First-principles data

According to r2SCAN+rVV10, an Ag interstitial in SnSeS (No. 216) (remark: may include the filling of a band) has a binding energy of an extra silver atom to the host lattice of 0.19 eV.
At the r2SCAN+rVV10 level, an Ag interstitial in Cd2In8SnSe3S13 (No. 160) (remark: may include the filling of a band) shows a binding energy of an extra silver atom to the host lattice of 0.06 eV.
At the DFT-r2SCAN level, interstitial Ag in Cs4Tl2PbHg8CdS16 (F222) shows a binding energy of an extra silver atom to the host lattice of -0.18 eV, a volume change on inserting one Ag atom of 28.6 Å3 and a change in total magnetic moment of the cell on adding one Ag atom of 1 Bohr magnetons.
According to r2SCAN+rVV10, an Ag interstitial in MgCdSe2 (No. 115) (remark: in a cell of 12 atoms, may include the filling of a band) has a binding energy of an extra silver atom to the host lattice of -2.18 eV.
At the r2SCAN+rVV10 level, an Ag interstitial in In4SnSe2S6 (No. 51) (remark: may include the filling of a band) shows a binding energy of an extra silver atom to the host lattice of 0.02 eV.
According to r2SCAN+rVV10, an Ag interstitial in MgIn10SnTe12Se6 (No. 1) (remark: may include the filling of a band) has a binding energy of an extra silver atom to the host lattice of -0.05 eV.
According to SCAN, an Ag interstitial in TlBa2F7 (No. 148) (remark: may include the filling of a band) has a binding energy of an extra silver atom to the host lattice of 0.09 eV.
At the DFT-r2SCAN level, an Ag interstitial in gadolinium pyrogermanate (No. 1) shows a binding energy of an extra silver atom to the host lattice of -3.70 eV, a volume change on inserting one Ag atom of 22.6 Å3 and a change in total magnetic moment of the cell on adding one Ag atom of 1 Bohr magnetons.
According to r2SCAN+rVV10, an Ag interstitial in MgSn2Se5 (No. 13) (remark: in a cell of 32 atoms, may include the filling of a band) has a binding energy of an extra silver atom to the host lattice of 0.11 eV.
According to DFT-r2SCAN, an Ag interstitial in InMo(PO4)3 (No. 148) (remark: may include the filling of a band) has a binding energy of an extra silver atom to the host lattice of 0.15 eV.
At the r2SCAN+rVV10 level, interstitial Ag in In4Se3S3 (I-4m2) (remark: may include the filling of a band) shows a binding energy of an extra silver atom to the host lattice of 0.10 eV.
At the r2SCAN+rVV10 level, an Ag interstitial in Cd30SnSe24S8 (No. 215) (remark: may include the filling of a band) shows a binding energy of an extra silver atom to the host lattice of 0.88 eV.